DFT results

gas-phase dissociation NEt2⁺ (rearranged) → NEt⁺ (rearranged) + C2H5, parent molecule: diethylaminyl radical by ωB97M-V//ωB97X-D3(BJ) (remark: not checked against measurements) -> dissociation energy at 0 K 4.93 eV
Cu on N's site in free-standing monolayer h-BN by rev-vdW-DF2 (remark: not checked against measurements) -> formation energy when neutral (from fcc Cu and N2 gas) 8.43 eV
one Y atom on suspended graphene with a tetravacancy of one C and its three nearest neighbours, mono-H-terminated at all 6 rim atoms, at its adsorption site by r2SCAN+rVV10 -> Bader charge of Y 1.52 e, Hirshfeld moment of Y 0.70 μB, net spin moment 1 μB, shortest Y-H distance 2.28 Å, shortest Y-C distance 2.53 Å
4H-silicon carbide, W_Si, polytype 4H, quasicubic silicon site, charge-neutral with 2 unpaired electrons, 1×10^20 defects per cm³ by HSE06 (partly with r2SCAN force constants) + T-matrix and Boltzmann transport (remark: the same calculation in r2SCAN missed its lab check; leaves out scattering by the defect's spin or reorientation; from a small supercell, whose images affect the defect strongly) -> mean phonon-defect scattering rate from the force-constant change alone (2 THz) 0.23 ns⁻¹, mean phonon-defect scattering rate from the force-constant change alone (3 THz) 1.4 ns⁻¹, mean phonon-defect scattering rate from the force-constant change alone (4 THz) 7.2 ns⁻¹, mean phonon-defect scattering rate from the force-constant change alone (6 THz) 120 ns⁻¹, mean phonon-defect scattering rate from the force-constant change alone (8 THz) 120 ns⁻¹, mean phonon-defect scattering rate from the force-constant change alone (12 THz) 49 ns⁻¹
aqueous Si-C bond breaking with water as the reactant (Si(OH)3-CH2SiH3 cluster for SiC or SiCO), pure water, 4 explicit water molecules added, via the associative pathway by LC-ωPBE-D3(BJ)/SMD//B3LYP-D4 (remark: this method missed its lab check; the change with temperature is unreliable) -> log10 of the Eyring rate per bond in s⁻¹ (80 °C, in pure water) -17.2, log10 of the Eyring rate per bond in s⁻¹ (160 °C, in pure water) -13.7
WOBr* → WBr* + O* on W(110) by harmonic transition-state theory on optB88-vdW//rev-vdW-DF2 (remark: the same calculation in rev-vdW-DF2 missed its lab check on barriers; further bonds break past the saddle) -> log10 of the forward rate constant in s⁻¹ (200 °C) 1.0, log10 of the forward rate constant in s⁻¹ (300 °C) 3.0, log10 of the forward rate constant in s⁻¹ (400 °C) 4.4, log10 of the backward rate constant in s⁻¹ (300 °C, per site at unit coverages) 3.9
interstitial H near the interface of SiO2 on the polar faces of GaN, 3.6 Å into the amorphous SiO2 from interface 2, the N face, (000-1), of GaN against SiO2, bonded to 1 O at charge +1, bonded to 1 Ga at charge -1 by TASK (remark: one site in one model; includes a wider rearrangement of the stack; the same calculation in HSE06 missed its lab check) -> transition level above valence band of GaN (+1/-1) 2.52 eV
Mo adatom at a close-packed step on Mo(110) with Ta at alternate step-edge sites by transition-state theory on RPBE with r2SCAN+rVV10's prefactor (remark: the same calculation in r2SCAN+rVV10 missed its lab check on barriers; the added element's arrangement is assumed) -> rate per path of hopping on the terrace (25 °C) 6.5 s⁻¹, rate per path of hopping on the terrace (100 °C) 1300 s⁻¹, rate per path of hopping on the terrace (250 °C) 580000 s⁻¹, rate per path of hopping on the terrace (400 °C) 1.7e+07 s⁻¹
HiPr-amd adsorbed on Si-terminated NiSi2(111), HiPr-amd: N,N'-diisopropylacetamidine by RPBE//rev-vdW-DF2 (remark: the same calculation in rev-vdW-DF2 missed its lab check) -> adsorption energy (negative if bound) 0.07 eV, formation energy (against CH4(g), NH3(g) and H2(g)) 8.32 eV
MeSH adsorbed on dried amorphous SiO2, with strained, exposed Si and 1.4 free OH per nm², molecular adsorption, coverage 0.69 nm⁻² by r2SCAN+rVV10 (remark: one small patch, and a learned potential made the glass; the surface is metastable, as it has a lower form) -> deformation energy of the surface 0.75 eV, deformation energy of the adsorbate 0.01 eV, interaction energy of the deformed adsorbate and surface -1.74 eV, nonlocal dispersion term of the adsorption energy -0.20 eV, zero-point energy change on adsorption 0.08 eV, highest harmonic wavenumber of the adsorbate 3171 cm-1
polar orthorhombic (Pca21) HfO2 with Y on 6.25% of the cation sites, Ce on 3.12% of the cation sites and compensating vacancies on 1.56% of the O sites, stress-free, one quasi-random Hf29Y2CeO63 cell by r2SCAN+rVV10 -> effective coordination number of O 3.4, mean bond length of O 2.138 Å
amorphous InZnO_x (In/Zn = 2/1), O atom (bonded to 1 In and 3 Zn; 3.36 Å from the defect) at interstitial H (charge -1; as H on metal; nearest metals Zn at 1.6 Å, Zn at 1.7 Å, In at 3.0 Å, Zn at 3.3 Å and In at 3.4 Å) by HSE06 on r2SCAN geometries (remark: such values missed their lab check; a learned potential made the glass; usually not the lowest form at this charge) -> quadrupole coupling C_Q of ¹⁷O 1.24 MHz
elementary step *NH + *O → *OH + *N on the Ni-terminated (100) surface of δ-phase Ni2Si (b < a < c setting) by RPBE//rev-vdW-DF2 (remark: not checked against measurements) -> reaction energy (each species adsorbed separately) 0.54 eV
cubic diamond (carbon), Ru_i, atoms exchanged with reservoirs of the pure elements by HSE06 hybrid DFT (remark: a lower state may be missing; not converged with the cell's size; a hybrid suits this metal reservoir poorly; not checked against measurements) -> formation energy with Fermi level in mid gap 19.39 eV, most stable charge with Fermi level in mid gap 0.00 e, formation energy with Fermi level at valence band top (charge +1) 17.06 eV, formation energy with Fermi level at valence band top (charge 0) 19.39 eV, formation energy with Fermi level at valence band top (charge -1) 23.01 eV
gas-phase reaction SnMe3(nBu) → SnHMe3 + C4H8, C4H8: 1-butene by PBE0-D3(BJ) -> magnitude of the transition state's imaginary frequency 811 cm-1, C-H distance in the transition state (breaking bond) 1.800 Å, Sn-C distance in the transition state (breaking bond) 2.483 Å, Sn-H distance in the transition state (forming bond) 1.933 Å
germanium-I, H_i–Al_Ge, at the measured lattice, charge 0, atom: Ge with 1 Al at 2.41 Å and 3 Ge at 2.43 to 2.44 Å, 2.4 Å from the defect by r2SCAN ΔSCF (remark: such values missed their lab check; one k-point can split like atoms by about 0.3 eV) -> core-level Ge 2p binding-energy shift (relative to the perfect crystal) -0.33 eV, initial-state part of the Ge 2p shift (relative to the perfect crystal) -0.32 eV, final-state (screening) part of the Ge 2p shift (relative to the perfect crystal) -0.01 eV